crystal	symmetry	case	functional	remark	result	measured
Fe4Co2PdNi	P4mm	Ru substituting for Co (13-fold site), 12.5% Ru	DFT-PBEsol	-	a-axis lattice constant 2.674 angstrom; c-axis lattice parameter 13.01 angstrom; average nearest-neighbor distance at the 13-coordinate dopant site 2.585 angstrom; atomic volume change ΔΩ/Ω0 0.918 %	-
orthorhombic Au₄Al(010)	Cmmm	9.7 Å thick film	MS-B86bl	-	calculated band gap 0.00 eV	bulk Au4Al (P213): band gap 0 eV (a metal, no gap)
RbAg3Te2	C2/m	-	DFT-PBEsol	-	mean atomic volume 34.3 A^3/atom	-
monoclinic Sc₃Hf₂ZrN₆	C2/m	-	PET-OMat-S (machine-learned potential)	-	mean atomic volume 11.7 A^3/atom	-
triclinic In₂PSb	P1̄	-	DFT-PBEsol	-	density of states within about 0.4 eV of the Fermi energy 0.330 states/eV per atom	-
UNi2P2	I4/mmm	Cu substituting for Ni, 1 in 10	DFT-PBEsol	-	a-axis lattice constant 3.690 angstrom; c-axis lattice parameter 10.02 angstrom; average nearest-neighbor distance at the 4-coordinate dopant site 2.302 angstrom; atomic volume change ΔΩ/Ω0 0.649 %	-
tetragonal Ta₂NbMo₅(100)	I4/mmm	6.7 Å thick film	DFT-PBEsol	-	work function Φ 4.75 eV	-
Ag3Cu2Al5	Cm	neutral Al vacancy (next to 4 Ag, 6 Al and 2 Cu), 30-atom cell, from the pure elements	DFT-r2SCAN	doubtful	defect formation enthalpy ΔHf 0.24 eV	-